First-principles data

| Compound | Symmetry | Method | Result |
|---|---|---|---|
| K3CdCl5 | I4/mcm, tetragonal | r2SCAN+rVV10 | main component V_zz of the EFG tensor at Cd -3.94 ×10²¹ V/m²; Cd quadrupolar asymmetry parameter η_Q 0.00 |
| Tl3Y2BiSe6 | C2/m, monoclinic | r2SCAN+rVV10 | ΔH_f -1.2 eV per atom |
| Rb2TaNbO6 | Fm-3m, cubic | r2SCAN | CBM effective mass 0.47 m_e |
| NH4Sn(SO4)F | P21/c, monoclinic | r2SCAN+rVV10 | CBM effective mass 1.10 m_e |
| Y6NiS5 | C2/m, monoclinic | r2SCAN | real relative permittivity (n² − k²) at 633 nm -1.6; ε″(633 nm) 8.3 |
| Na2BaCeBr8 | P2/m | r2SCAN+rVV10 | density-of-states mass of conduction electrons 31 m_e; effective density of states for electrons at T = 300 K 4.4e+21 per cm³; energy separation to the next conduction band 0.11 eV; m_h 1.5 m_e; density of states effective mass of holes 3.9 m_e; valence-band effective DOS at 300 K 1.9e+20 per cm³ |
| NSe2 | P1 | r2SCAN+rVV10 | NN N–N separation 1.09 Å; NN Se–Se separation 2.31 Å |
| Ca2VPt7P3 | I-4m2 | r2SCAN | Ca 3d contribution to N(E_F) in states per eV per Ca atom 0.15; V 3d contribution to N(E_F) in states per eV per V atom 0.95; Pt 5d contribution to N(E_F) in states per eV per Pt atom 0.35; P 3p contribution to N(E_F) in states per eV per P atom 0.29 |
| CeIr2Si2 | I4/mmm, tetragonal | r2SCAN | Si 3p orbital occupancy per atom 2.7; Si 3p-band center vs. E_F (occupied states) -4.46 eV |
| Sc5Mg2Rh2Pt | P4/mbm, tetragonal | r2SCAN | density of electronic states at ε_F 0.88 per eV per atom |
| Zr2Ni2AlBi | I-42d, tetragonal | r2SCAN | Bi 6s orbital occupancy per atom 1.6; occupied Bi 6s band center relative to the valence band maximum -11.49 eV; Bi 6p orbital occupancy per atom 3.7; occupied Bi 6p band center relative to the valence band maximum -3.14 eV |
| La6Al2Ge | P-62m | r2SCAN | plasma frequency ω_p 1.74 eV; Fermi-surface rms average of v_F 2.37 ×10⁵ m/s; product of resistivity and mean free path 41.8 ×10⁻¹⁶ Ω m²; lowest plasma frequency ω_p 1.51 eV; max. plasma freq. 2.13 eV; figure of merit ρλ along the optimal transport axis 29.2 ×10⁻¹⁶ Ω m² |
| Y8GeTe3Se3 | R-3m, rhombohedral | r2SCAN+rVV10 | ΔH_f -1.6 eV per atom |
| Hf2SeS2 | Immm, orthorhombic | r2SCAN | main component V_zz of the EFG tensor at Hf -5.51 ×10²¹ V/m²; Hf quadrupolar asymmetry parameter η_Q 0.27; abs(C_Q) for Hf 449 MHz; position of the highest-frequency peak in the hafnium NQR spectrum 95.5 MHz; main component V_zz of the EFG tensor at Se -13.4 ×10²¹ V/m²; Se quadrupolar asymmetry parameter η_Q 0.19 |
| Ba2BiFeSe5 | Pnma, orthorhombic | r2SCAN+rVV10 | second-order elastic constant C44 30.1 GPa; second-order elastic constant C55 16.3 GPa; second-order elastic constant C66 17.2 GPa |
| RhAu3Sn6 | P21/c, monoclinic | r2SCAN | density of states at the Fermi level with spin-orbit coupling 0.39 per eV per atom |